Calculated properties

* thermal ALD, film: CoSi<sub>2</sub>, starting surface: CoSi<sub>2</sub>(110), mixed Co/Si termination, pulse sequence: CoH(PF<sub>3</sub>)<sub>4</sub>, SiH<sub>3</sub>CH<sub>3</sub>, doses: 10 Pa for 2 s then 100 Pa for 10 s, with 5 s purges: a mean-field microkinetic model on rev-vdW-DF2 (worse than guessing on published processes) (remark: this model missed its lab check; growth from the precursor alone may be false; some by-products' volatility is assumed; saturation is unsure, as dense layers rebuild the surface; no growth of CoSi2, with solid C favoured; that may be false, as this functional puts deposition too far uphill) net Co growth per cycle (200 °C) 0.00 atoms/nm², net Si growth per cycle (200 °C) 0.00 atoms/nm², net Co growth per cycle (300 °C) 0.00 atoms/nm², net Si growth per cycle (300 °C) 0.00 atoms/nm², net Co growth per cycle (400 °C) 0.00 atoms/nm², net Si growth per cycle (400 °C) 0.00 atoms/nm²